First-principles data

compound, space group, method, ΔEf [eV/atom], measured
Ba3HfO4(O2), P2/m, r²SCAN, -3.0, -
BaSrBi6, Fm-3m, r2SCAN+rVV10, -0.5, -
iron silicide FeSi, "Pnma, no. 62", r²SCAN, -0.2, "FeSi (P213): formation enthalpy = -78.5 kJ/mol, or -0.407 eV/atom (298 K)"
ThOs2P2, C2/c, r²SCAN, -0.7, -
pyrochlore Lu2Ti2O7, -, r²SCAN, -3.6, -
AuSn2Se4, R-3m, r2SCAN+rVV10, -0.3, -
hexagonal TiB2, -, r²SCAN, -1.1, "formation enthalpy = -77.4 kcal/mol (298 K, oxygen bomb calorimetry)"
Ti-Au compound TiAu2, "I4/mmm, no. 139", r²SCAN, -0.5, -
ScBO3, "C2/c, no. 15", r²SCAN, -3.2, -
ordered Mg0.5Zn0.5O, "R-3m, no. 166", r²SCAN, -2.3, -
praseodymium nickel bromide Pr2Ni2Br, "P63/mmc, no. 194", r2SCAN+rVV10, -0.8, -
Mn-Ni-In compound MnNi2In2, "P-3m1, no. 164", r²SCAN, -0.2, -
platinum telluride PtTe, "P4/nmm, no. 129", r2SCAN+rVV10, -0.1, -
calcium lanthanum hydride Ca3LaH9, "Cm, no. 8", r²SCAN, -0.7, -
Ta-Pd-Cu compound TaPd2Cu, "P4/mmm, no. 123", r²SCAN, -0.2, -
magnesium titanium oxide Mg2Ti3O8, "P63mc, no. 186", r²SCAN, -3.2, -